First-principles data

Within PBE+D3(BJ), a sheet of rhombohedral Sb2Se3 (space group R-3m) (1 layer) is found to have an energy of cleavage of 0.42 J/m2.